DFT results

compound, space group, functional, remark, result
Co3Zn4, P-3m1, DFT-r2SCAN, the magnetic order is undecided, maximum local moment m_max 2.01 μ_B; magnetization 0.00 T; magnitude of the spin polarization at the Fermi level 0.00 %; min(E_non-FM) − E_FM -1 meV per magnetic atom
orthorhombic AlAmN₂, Fdd2, DFT-r2SCAN, -, maximum local moment m_max 5.44 μ_B; magnetization 1.29 T; min(E_non-FM) − E_FM 30 meV per magnetic atom
monoclinic Gd₂CrO₆, C2/c, DFT-r2SCAN, the magnetic order is undecided, maximum local moment m_max 6.84 μ_B; magnetization 0.00 T; min(E_non-FM) − E_FM -2 meV per magnetic atom
NaPd4, I4/m, DFT-r2SCAN, -, maximum local moment m_max 0.25 μ_B; magnetization 0.14 T; magnitude of the spin polarization at the Fermi level 60 %; min(E_non-FM) − E_FM 8 meV per magnetic atom
tetragonal Ni₂Pt₈Cu₃Zn₂Al, P4/mmm, DFT-r2SCAN, -, maximum local moment m_max 1.03 μ_B; magnetization 0.00 T; magnitude of the spin polarization at the Fermi level 0.00 %; min(E_non-FM) − E_FM -4 meV per magnetic atom
tetragonal Fe₂RhAu₂, I4/mmm, DFT-r2SCAN, the magnetic order is undecided, maximum local moment m_max 3.35 μ_B; magnetization 1.17 T; magnitude of the spin polarization at the Fermi level 64 %; min(E_non-FM) − E_FM 0.9 meV per magnetic atom
monoclinic La₂₄V₇BO₄₈, Pm, DFT-HSE06, the magnetic order is undecided, maximum local moment m_max 1.44 μ_B; magnetization 0.13 T; min(E_non-FM) − E_FM 0.0 meV per magnetic atom
monoclinic SrGd₇Sc₈HO₁₅, Cm, DFT-HSE06, -, maximum local moment m_max 6.89 μ_B; magnetization 0.14 T; min(E_non-FM) − E_FM -2 meV per magnetic atom